Calculated properties

At the DFT-PBEsol level, monoclinic MoNbTi₄Si₂ (space group Pm, No. 6) shows a density of states within about 0.4 eV of the Fermi energy of 1.225 states/eV per atom and an energy relative to the composition-weighted average of Nb₅MoSi₂ and Ti₅MoSi₂ in their P-4m2 forms of -1.756 meV per atom. At the DFT-PBEsol level, hexagonal Al₃RuNb₂ (space group P6₃/mmc, No. 194) (remark: doubtful: the average over energy may be far from the value at the Fermi level itself, and can even change the other way) shows a density of states within about 0.4 eV of the Fermi energy of 0.657 states/eV per atom. According to r²SCAN+SOC, rhombohedral Ir₂RuY₄ (space group R-3m, No. 166) has a density of states within about 0.4 eV of the Fermi energy of 0.527 states/eV per atom. At the DFT-PBEsol level, a neutral In-on-Au antisite (site 2 of 6) in Au12AgIn3 (space group Amm2) (32-atom cell) shows a density of states within about 0.4 eV of the Fermi energy of 0.302 states/eV per atom. According to DFT (r2SCAN), a neutral H interstitial in cubic Ga₁₂Mg (space group Im-3, No. 204) (26-atom simulation cell) has a density of states within about 0.4 eV of the Fermi energy of 0.350 states/eV per atom. At the N12 level, an Ir-on-Pt substitution in rhombohedral PdPt₂Si₄ (space group R-3m, No. 166) (substitution level 1/8) shows a density of states within about 0.4 eV of the Fermi energy of 0.336 states/eV per atom. At the DFT (r2SCAN) level, rhombohedral Y₈Si₃PTe₄ (space group R-3m, No. 166) shows a density of states within about 0.4 eV of the Fermi energy of 0.201 states/eV per atom. At the v2-sregTM level, hexagonal Ni₂Mo (space group P6/mmm, No. 191) shows a density of states within about 0.4 eV of the Fermi energy of 1.090 states/eV per atom. According to optB88-vdW, orthorhombic Ga₆Pd₂Ni₂Ca (space group Amm2, No. 38) has a density of states within about 0.4 eV of the Fermi energy of 0.376 states/eV per atom. According to hybrid DFT (HSE06), a W-on-Ta substitution in tetragonal Zn₃Ta (space group P4/mmm, No. 123) (substitution level 1/8) has a density of states within about 0.4 eV of the Fermi energy of 0.224 states/eV per atom. At the r²SCAN+D3(BJ) level, trigonal W₃TaSe₆Te₂ (space group P3m1, No. 156) shows a density of states within about 0.4 eV of the Fermi energy of 0.217 states/eV per atom. At the HISS level, tetragonal InIr₂Sc (space group P4/mmm, No. 123) shows a density of states within about 0.4 eV of the Fermi energy of 0.153 states/eV per atom. According to DFT (LDA), an In-on-Sn substitution in trigonal Sn₂LaBa₃O₉ (space group P-3m1, No. 164) (substitution level 1/4) has a density of states within about 0.4 eV of the Fermi energy of 0.701 states/eV per atom. At the r²SCAN+rVV10 level, a neutral Pt-on-Si antisite (5-fold site) in BaPtSi3 (space group I4mm) (25-atom cell) shows a density of states within about 0.4 eV of the Fermi energy of 0.301 states/eV per atom. According to DFT (r2SCAN), a Si-on-C substitution in MAX-phase GaTa₂C (substitution level 1/8) has a density of states within about 0.4 eV of the Fermi energy of 0.380 states/eV per atom. According to DFT (r2SCAN), orthorhombic WV₂ZrC₂ (space group Pmma, No. 51) has a density of states within about 0.4 eV of the Fermi energy of 0.468 states/eV per atom.